DFT results

A nearest-neighbor Sc_Hf–H_i pair in monoclinic HfO2 (net spin 1 μB at charge +1 and 0 μB at charge 0) was studied in HSE06 (remark: such energies were too low in their lab check), where its vertical emission energy if radiative (electron capture at charge +1) equals 4.11 eV. The Cr_Si defect in low quartz (SiO2) (net spin 1 μB at charge +1 and 2 μB at charge 0) was studied in r2SCAN (remark: such energies were too low in their lab check), where its vertical emission energy if radiative (electron capture at charge +1) equals 4.31 eV, its vertical photoionization energy (electron release from charge 0) equals 6.34 eV, its vertical emission energy if radiative (hole capture at charge 0) equals 0.27 eV and its vertical photoionization energy (hole release from charge +1) equals 2.29 eV.